{"formula": "splitting of an adsorbed CN species into atomic C and atomic N, both adsorbed on Ru(0001)", "xc": "rev-vdW-DF2", "remark": "this method missed its lab check; the barrier may be too low, as DFT didn't follow the whole path", "activation barrier relative to the adsorbed reactant [eV]": 1.36}